Computed values

r2SCAN-L gives LuLaS2F2 (C2/m, no. 12) (remark: doubtful: the cell and its end members may not have kept one structure) a mixing energy relative to LaSF and LuSF in the P63/mmc structure of 21.87 meV/atom.